Simulation summary

copper(111)/calcium zirconate (001) (orthorhombic perovskite type) interface; r2SCAN+rVV10 (remark: this method failed a lab check: a work of adhesion's change between two substrates); work of separation W_sep 1.06 J/m^2; adhesion work (no more than twice the surface energy of the metal) 1.06 J/m^2; contact angle (CA) 115 °
zirconium nitride (100)/HgCdTe₂(001) [zincblende (100)] interface; r2SCAN+rVV10 (remark: this method failed a lab check: work of separation); work of separation W_sep 1.16 J/m^2
silver subfluoride (011̄1)/trichromium silicide (110) interface; r2SCAN+rVV10; work of separation W_sep 3.14 J/m^2; shortest interatomic distance across the interface 1.87 Å; interfacial contact potential 0.536 eV
lanthanum monotelluride (100)/lanthanum antimonide (100) interface; r2SCAN+rVV10; work of separation W_sep 1.39 J/m^2; shortest interatomic distance across the interface 3.19 Å; interfacial contact potential -1.11 eV
copper cadmium tin sulfide (001)/indium nitride (101̄0) interface; r2SCAN+rVV10; work of separation W_sep 1.07 J/m^2; shortest interatomic distance across the interface 1.91 Å; interface dipole Δ 0.0288 eV
indium(101)/zirconia(001) (baddeleyite structure) interface; r2SCAN+rVV10 (remark: this method failed a lab check: a work of adhesion's change between two substrates); work of separation W_sep 0.630 J/m^2; adhesion work (no more than twice the surface energy of the metal) 0.634 J/m^2; contact angle (CA) 76.9 °
magnesium dititanate (110)/monoclinic bismuth vanadate (010) interface; r2SCAN+rVV10; work of separation W_sep 1.12 J/m^2; shortest interatomic distance across the interface 2.04 Å; interface dipole Δ -0.942 eV
P-4m2 Ga2AsP(001) [zincblende (100)] on Fm-3m SrO(100); r2SCAN+rVV10; work of separation W_sep 0.868 J/m^2; shortest interatomic distance across the interface 1.93 Å; interface dipole Δ 3.08 eV
rhodium(111)/lithium tantalate (101̄0) (lithium niobate type) interface; r2SCAN+rVV10 (remark: this method failed a lab check: a work of adhesion's change between two substrates); work of separation W_sep 1.46 J/m^2; adhesion work (no more than twice the surface energy of the metal) 1.46 J/m^2; contact angle (CA) 117 °
sodium oxide (110)/calcium molybdate (001) interface, coincidence cell 3; r2SCAN+rVV10; work of separation W_sep 0.829 J/m^2; shortest interatomic distance across the interface 2.16 Å; interface dipole Δ -1.54 eV
nickel disilicide (110)/HfW₂(110) interface; r2SCAN+rVV10; work of separation W_sep 4.41 J/m^2; shortest interatomic distance across the interface 2.45 Å; interfacial contact potential 0.524 eV
aluminum(111)/thorium(IV) phosphide (110) interface, coincidence cell 3; r2SCAN+rVV10 (remark: this method failed a lab check: work of separation); work of separation W_sep 1.47 J/m^2
silver aluminum telluride (103)/tungsten diselenide (0001) interface; r2SCAN+rVV10; work of separation W_sep 0.202 J/m^2; shortest interatomic distance across the interface 2.88 Å; interface dipole Δ 0.441 eV
Pm-3m NdZn(111) on R-3m Sr2NBr(10-14); r2SCAN+rVV10 (remark: this method failed a lab check: work of separation); work of separation W_sep 1.03 J/m^2
Fm-3m TiN(100) on Fm-3m Cu(100), fit 4; r2SCAN+rVV10; work of separation W_sep 1.74 J/m^2; shortest interatomic distance across the interface 2.11 Å; interfacial contact potential -1.73 eV
palladium sulfide (101)/silicon(110) interface, coincidence cell 2; r2SCAN+rVV10; work of separation W_sep 2.06 J/m^2; shortest interatomic distance across the interface 2.21 Å; interface dipole Δ 0.326 eV
Ho₂O₂Se(011̄1)/strontium titanate (100) interface; r2SCAN+rVV10; work of separation W_sep 1.62 J/m^2; shortest interatomic distance across the interface 1.99 Å; interface dipole Δ -0.162 eV
δ-NbN(100)/Mo₃Al₂C(100) interface; r2SCAN+rVV10; work of separation W_sep 3.56 J/m^2; shortest interatomic distance across the interface 2.13 Å; interfacial contact potential -0.934 eV
F-43m AlAs(110) on I4/mmm Rb2HgO2(001), fit 2; r2SCAN+rVV10; work of separation W_sep 0.181 J/m^2; shortest interatomic distance across the interface 3.66 Å; interface dipole Δ 1.25 eV
I4/mmm Pt2Si(101) on P63/mmc Hf(10-10); r2SCAN+rVV10; work of separation W_sep 4.25 J/m^2; shortest interatomic distance across the interface 2.58 Å; interfacial contact potential 1.04 eV
Imma Ca3GeO(121) on P42/mnm SnO2(110); r2SCAN+rVV10; work of separation W_sep 1.88 J/m^2; shortest interatomic distance across the interface 2.29 Å; interface dipole Δ -3.58 eV
thulium(0001)/cobalt aluminide (110) interface, coincidence cell 2; r2SCAN+rVV10; work of separation W_sep 3.51 J/m^2; shortest interatomic distance across the interface 2.57 Å; interfacial contact potential -1.64 eV
manganese(II) oxide (100)/RbO(001) interface; r2SCAN+rVV10; work of separation W_sep 0.192 J/m^2; shortest interatomic distance across the interface 3.57 Å; interface dipole Δ 0.814 eV
gold(110)/calcium pyrotantalate (110) interface; r2SCAN+rVV10 (remark: this method failed a lab check: work of separation); work of separation W_sep 0.599 J/m^2